Simulation summary

## WSiC₂ in P6₃mc, hexagonal, neutral antisite W on the Si sublattice, 32-atom supercell
RPBE results
average DOS within approximately ±0.4 eV of the Fermi level: 0.401 states/eV per atom

## TaSiC2 in R3m, Sb substituting for Si, 1 in 16
DFT (r2SCAN) results
average DOS within approximately ±0.4 eV of the Fermi level: 0.297 states/eV per atom

## RuRh in R3̄m, rhombohedral
DFT-PBEsol results
average DOS within approximately ±0.4 eV of the Fermi level: 1.066 states/eV per atom

## barium silicide in I4₁/amd, tetragonal
optB88-vdW results
average DOS within approximately ±0.4 eV of the Fermi level: 0.320 states/eV per atom

## TaNb₂WO₈ in P1̄, triclinic
DFT-PBEsol results
average DOS within approximately ±0.4 eV of the Fermi level: 0.447 states/eV per atom

## NbRu₂Al in P4/mmm, tetragonal, neutral Al vacancy defect, 32-atom supercell
DFT (LDA) results
average DOS within approximately ±0.4 eV of the Fermi level: 0.335 states/eV per atom

## Si₂CGe in P3m1, trigonal, neutral antisite Si on the C sublattice, 36-atom supercell
DFT-PBE results
average DOS within approximately ±0.4 eV of the Fermi level: 0.207 states/eV per atom

## LiNiZn₂ in Fm3̄m, cubic
DFT-PBEsol results
average DOS within approximately ±0.4 eV of the Fermi level: 0.374 states/eV per atom

## ordered TiSi₀.₅Ge₀.₅ in C2/m, monoclinic, Sb substitutional on Si, 1-in-7 replacement
DFT-PBEsol results
average DOS within approximately ±0.4 eV of the Fermi level: 0.658 states/eV per atom

## ordered Ta₀.₅Nb₀.₅Te₂.₅Se₁.₅ in P1, triclinic
PBE+SOC results
average DOS within approximately ±0.4 eV of the Fermi level: 0.330 states/eV per atom

## HfTaSe₄, 2D sheet
DFT (LDA) results
remark: doubtful
average DOS within approximately ±0.4 eV of the Fermi level: 0.404 states/eV per atom

## Hf3TiAl2C2 in P3m1, Nb substituting for Ti, 1 in 4
DFT (r2SCAN) results
average DOS within approximately ±0.4 eV of the Fermi level: 0.307 states/eV per atom

## Ti₂BSn in P6₃/mmc, hexagonal, neutral Ti vacancy defect, 32-atom supercell
DFT-PBEsol results
average DOS within approximately ±0.4 eV of the Fermi level: 0.529 states/eV per atom

## Mg₄GaBi in R3̄m, rhombohedral, Pb substitutional on Bi, Pb doping level: 25%
PBEsol+D3 results
average DOS within approximately ±0.4 eV of the Fermi level: 0.193 states/eV per atom

## NbW₃S₈ in Pmm2, orthorhombic, neutral S vacancy defect (site 1 of 4), 24-atom supercell
revPBE results
remark: doubtful
average DOS within approximately ±0.4 eV of the Fermi level: 0.268 states/eV per atom

## HfCoNiSi₂ in C2/m, monoclinic, Ge substitutional on Si (next to 3 Co, 1 Ni and 1 Si), 1-in-12 replacement
DFT-PBEsol results
average DOS within approximately ±0.4 eV of the Fermi level: 0.631 states/eV per atom

## SnCdSe₂ in P4/mmm, tetragonal, Al substitutional on Cd, 1-in-8 replacement
TPSS results
average DOS within approximately ±0.4 eV of the Fermi level: 0.177 states/eV per atom

## Li₂MgBi in P4/mmm, tetragonal
DFT (r2SCAN) results
average DOS within approximately ±0.4 eV of the Fermi level: 0.210 states/eV per atom
G_Hill: 28.99 GPa
aggregate Young's modulus Y (VRH): 67.25 GPa
c11: 87.62 GPa
c12: 14.00 GPa
c13: 9.07 GPa

## Cu₂MnGaTe₄ in I4̄, tetragonal, Sn substitutional on Ga, 1-in-4 replacement
DFT-PBE results
average DOS within approximately ±0.4 eV of the Fermi level: 0.281 states/eV per atom
near-EF spin polarization: 64.95 %
cell spin magnetic moment: 16.97 μB
largest single-site spin moment (m_max): 3.879 μB

## GeCu₂O₄ in Fddd, orthorhombic, In substitutional on Ge, 1-in-4 replacement
DFT-PBEsol results
average DOS within approximately ±0.4 eV of the Fermi level: 0.504 states/eV per atom

## copper in I4/mmm, tetragonal, neutral lattice vacancy, -0.8% biaxial strain in the (001) plane, 27-atom supercell
DFT-PBE results
remark: doubtful
average DOS within approximately ±0.4 eV of the Fermi level: 0.310 states/eV per atom

## HfPtSe₂Te₂ in P3m1, trigonal, neutral Te self-interstitial, 24-atom supercell
r²SCAN+rVV10 results
average DOS within approximately ±0.4 eV of the Fermi level: 0.311 states/eV per atom

## Fe2Ni3Zn in P4/mmm
DFT (r2SCAN) results
average DOS within approximately ±0.4 eV of the Fermi level: 0.548 states/eV per atom
near-EF spin polarization: -45.94 %
largest single-site spin moment (m_max): 2.934 μB

## CaCu5-type YCu5 in P6/mmm
optB88-vdW results
average DOS within approximately ±0.4 eV of the Fermi level: 0.527 states/eV per atom